First-principles data

crystal, system, method, remark, result
regular Si-Si bond with added OH near the interface of SiO2 on Si0.75Ge0.25(001) strained to Si, "d_int = 1.6 Å (in Si0.75Ge0.25, from interface #1)", r²SCAN, one site in one model; this method missed its lab check, "r(O-H) at charge +1 1.012 angstrom; harmonic ν(O-H) at charge state +1 2840 cm⁻¹; anharmonic O-H stretch wavenumber, charge state +1 2359 cm⁻¹; harmonic ω(O-D) at charge state +1 2067 cm⁻¹; anharmonic O-deuterium stretching vibrational frequency in the +1 charge state 1825 cm⁻¹"
O vacancy decorated with H and F near the interface of amorphous HfO2 on amorphous SiO2, "within non-crystalline HfO2, 1.2 Å from interface no. 1", r²SCAN, one site in one model; this method missed its lab check, "r(O-H) at charge +2 1.012 angstrom; harmonic ν(O-H) at charge state +2 2818 cm⁻¹; anharmonic O-H stretch wavenumber, charge state +2 2315 cm⁻¹; harmonic ω(O-D) at charge state +2 2052 cm⁻¹; anharmonic O-deuterium stretching vibrational frequency in the +2 charge state 1798 cm⁻¹"
O-site C with added H close to the a-HfO2/a-InGaZn4O7 interface, "within non-crystalline InGaZn4O7, 6.2 Å from interface no. 1", r²SCAN, one site in one model; this method missed its lab check, "r(O-H) at charge +7 0.970 angstrom; harmonic ν(O-H) at charge state +7 3672 cm⁻¹; anharmonic O-H stretch wavenumber, charge state +7 3487 cm⁻¹; harmonic ω(O-D) at charge state +7 2674 cm⁻¹; anharmonic O-deuterium stretching vibrational frequency in the +7 charge state 2575 cm⁻¹"
"O vacancy with extra NH, near the a-HfO2/a-InGa3Zn2O8 interface", "within non-crystalline InGa3Zn2O8, 0.7 Å from interface no. 1", r²SCAN, one site in one model; the passivant doesn't stay bonded at the defect; the defect moves or rebonds away from this site; this method missed its lab check, "r(O-H) at charge +6 0.986 angstrom; harmonic ν(O-H) at charge state +6 3365 cm⁻¹; anharmonic O-H stretch wavenumber, charge state +6 3123 cm⁻¹; harmonic ω(O-D) at charge state +6 2450 cm⁻¹; anharmonic O-deuterium stretching vibrational frequency in the +6 charge state 2321 cm⁻¹"
Al on Ga's site with added H near the interface of amorphous Al2O3 on β-Ga2O3(-201), distance into β-Ga2O3 from interface 1: 2.3 Å, r²SCAN, one site in one model; its depth differs with its charge; this method missed its lab check, "r(O-H) at charge +1 1.050 angstrom; harmonic ν(O-H) at charge state +1 2185 cm⁻¹; anharmonic O-H stretch wavenumber, charge state +1 1513 cm⁻¹; harmonic ω(O-D) at charge state +1 1591 cm⁻¹; anharmonic O-deuterium stretching vibrational frequency in the +1 charge state 1186 cm⁻¹"
O-site N with added H close to the a-SiO2/a-InGaZnO4 interface, "within non-crystalline InGaZnO4, 6.5 Å from interface no. 1", r²SCAN, one site in one model; the passivant doesn't stay bonded at the defect; this method missed its lab check, "r(O-H) at charge +6 0.985 angstrom; harmonic ν(O-H) at charge state +6 3295 cm⁻¹; anharmonic O-H stretch wavenumber, charge state +6 2970 cm⁻¹; harmonic ω(O-D) at charge state +6 2399 cm⁻¹; anharmonic O-deuterium stretching vibrational frequency in the +6 charge state 2229 cm⁻¹"
an O vacancy with added H near the interface of SiO2 on the polar faces of GaN, "5.8 Å into the amorphous SiO2 from interface 1, the Ga face, (0001), of GaN against SiO2", r²SCAN, one site in one model; the passivant doesn't stay bonded at the defect; the defect moves or rebonds away from this site; this method missed its lab check, "r(O-H) at charge +3 0.973 angstrom; harmonic ν(O-H) at charge state +3 3666 cm⁻¹; anharmonic O-H stretch wavenumber, charge state +3 3492 cm⁻¹; harmonic ω(O-D) at charge state +3 2669 cm⁻¹; anharmonic O-deuterium stretching vibrational frequency in the +3 charge state 2576 cm⁻¹"